## the gas-phase ligand exchange Nb(CH3)3Cl2 + SiH2Cl2 → Nb(CH3)2Cl3 + SiH2ClCH3
ωB97X-D3(BJ) results
first reactant's reacting Nb–C bond length: 2.13 Å
Mayer's bond order for the reacting niobium-carbon bond in the first-listed reactant: 1.13
Nb Hirshfeld charge (first reactant): 0.79 e
length of the silicon–chlorine bond that reacts in the second reactant: 2.04 Å
Mayer bond order in reactant 2 of the Si–Cl bond involved in the reaction: 1.18
Hirshfeld atomic charge q(Si) in the second reactant: 0.35 e